## an NbOI2-type monolayer of NbOBr2, at +1% biaxial strain, in a form with the cell's two metals shifted opposite ways, on the polar form's lattice
r²SCAN results
remark: not checked against measurements
E − E_polar: 11.93 meV per 8-atom cell

## monolayer NbOI2 in the NbOI2-type structure, at +2% strain along the metal-oxygen chain axis with the other axis held, in a form with no polar shift, on the polar form's lattice
LDA results
remark: not checked against measurements
E − E_polar: 26.70 meV per 8-atom cell